First-principles data

- BaMg9Zn2 (I41/amd): DFT-r2SCAN reflectance (450 nm) 80 %, reflectance (550 nm) 77 %, reflectance (633 nm) 76 %, reflectance (650 nm) 76 %
- orthorhombic ScIr2Si (Cmcm): DFT-r2SCAN plasma frequency 3.85 eV, rms Fermi velocity 3.73 ×10⁵ m/s, resistivity times mean free path 13.5 ×10⁻¹⁶ Ω m², lowest plasma frequency 2.69 eV, highest plasma frequency 4.63 eV, resistivity times mean free path along best axis 10.8 ×10⁻¹⁶ Ω m²
- trigonal HfPd3Al2 (P-3m1): DFT-r2SCAN mean Bader basin volume (Hf) 12.7 Å³, mean Bader basin volume (Pd) 21.4 Å³, mean Bader basin volume (Al) 8.4 Å³
- RbNaCu2I4 (I222): r2SCAN+rVV10 calculated least direct gap 3.02 eV, calculated band gap with spin-orbit coupling 2.66 eV
- Cs2SbF5 (Cmcm): DFT-r2SCAN distance to the next valence band 0.00 eV
- triclinic Sc2Mn17 (P1): DFT-r2SCAN net magnetic moment 0.00 μB/atom
- SrCoAsO6 (P312): r2SCAN+U largest spin moment within a sphere 1.54 μB
- triclinic MoPd8Pt2 (P-1): DFT-r2SCAN electrons per atom (filled shells, Mo 4d) 4.9, band centre from the Fermi level (filled shells, Mo 4d) -3.24 eV, electrons per atom (filled shells, Pd 4d) 9.2, band centre from the Fermi level (filled shells, Pd 4d) -2.90 eV, electrons per atom (filled shells, Pt 5d) 9.0, band centre from the Fermi level (filled shells, Pt 5d) -3.17 eV
- orthorhombic Ce2ReN3 (Immm): DFT-r2SCAN states at Fermi level with spin-orbit coupling 0.59 per eV per atom
- L10 TiGa: DFT-r2SCAN (remark: metallic, and in good metals electrons carry most of the heat) electronic thermal conductivity by Wiedemann Franz at 300 K 49 W/(m K), bulk over shear modulus 1.58, longitudinal sound speed 6.11 km/s, transverse sound speed 3.58 km/s, mean sound speed 3.97 km/s, Debye temperature 474 K, minimum lattice thermal conductivity 1.2 W/(m K)
- orthorhombic La5In (Cmmm): DFT-r2SCAN unscreened plasma energy of free electrons 3.35 eV, least unscreened plasma energy over polarisations 3.20 eV, lowest plasmon 9.80 eV, plasmonic quality −ε1/ε2 at 633 nm 0.77, sunlight absorbed by an opaque piece 29 %, daylight through a 10 nm film 22 %
- ScAuGa5 (P4/mmm): DFT-r2SCAN colour CIELAB (L*) 84, colour CIELAB (a*) 0.00, colour CIELAB (b*) 1, colour CIELAB (C*) 1
- tetragonal Ca2Au4Ga3Al (P-4m2): DFT-r2SCAN bulk modulus 87 GPa
- rhombohedral Li4PmTb3Te8 (R-3m): r2SCAN+rVV10 mean electron effective mass 0.41 m_e
- AgTe3I (Pmna): r2SCAN+rVV10 shifted to the HSE06 gap refractive index at long wavelengths 3.00, electronic permittivity 9.00, refractive index at 589 nm 3.79, birefringence at long wavelengths 0.571, birefringence at 589 nm 1.160, onset of direct absorption at 1 per μm 1.97 eV
- Rb2PuBr4Cl2 (C2/m): r2SCAN+rVV10 hole mass (along c) 2.3 m_e